Crystal; Functional; Remark; Thermochemical threshold energy at 0 K [eV]
electron-induced heterolytic cleavage TiHF → TiH⁺ + F⁻ in the gas phase; r2SCAN-D4//ωB97X-D3(BJ); not checked against measurements; 9.88